Calculated properties

r2SCAN run on magnesium segregated at the Ru(0001)∥Ta-terminated WC-type TaN(0001) coincidence interface, A = 1.01 nm² per solute, coincidence lattice of 16:13 surface meshes, azimuthal rotation 13.9°, TaN strained by 2.2% and 2.2% (remark: this method missed its lab check; an idealized interface, with no sites tried inside the TaN; the host has moments that may be an artifact; the conductor would break within itself first) finished: Rice-Wang embrittlement energy per solute atom, signed negative for embrittlers and positive for cohesion enhancers, solute ending up on the TaN fracture surface = -1.23 eV, solute-induced change in the work of separation per unit area, with the solute left on the TaN fracture surface = -0.19 J/m^2